First-principles data

When the reaction Ru(C2H5)Cp(CO)2* → Ru(C2H5)Cp(CO)* + CO* on Ru(10-15) precovered with 8.9 CO per nm² (1.69 nm² cell) is calculated with harmonic transition-state theory on RPBE//rev-vdW-DF2 (remark: any barrier to entering the layer is left out; may be too fast, as any rise to the separated fragments isn't counted), the common logarithm of the reaction probability per surface collision from the gas phase at 300 °C, layer blocking not included is -29.8.
We ran harmonic transition-state theory on r2SCAN+rVV10//rev-vdW-DF2 on the elementary step CH₃CH₂OH* → CH₂CH₂OH* + H* on the Rh(111) surface precovered by 2.5 Me-amd nm⁻² (1.57 nm² cell, Me-amd: N,N'-dimethylacetamidinate) (remark: the same calculation in rev-vdW-DF2 missed its lab check on clean surfaces' barriers; any barrier to entering the layer is left out; the slab's lower magnetic state isn't used) and found that its common logarithm of the reaction probability per surface collision from the gas phase at 300 °C, layer blocking not included is -1.9.